At the r²SCAN+rVV10 level, CoLa2Se in No. 63 shows a number of 4p electrons per selenium atom in filled states of 4.4 and an occupied Se 4p band centre relative to E_F of -4.41 eV. At the DFT (r2SCAN) level, Ir3Zr2Si5 in No. 72 shows a number of 4d electrons per zirconium atom in filled states of 3.1, an occupied Zr 4d band centre relative to E_F of -2.81 eV, a number of 5d electrons per iridium atom in filled states of 8.1, an occupied Ir 5d band centre relative to E_F of -4.27 eV, a number of 3p electrons per silicon atom in filled states of 2.8 and an occupied Si 3p band centre relative to E_F of -4.87 eV.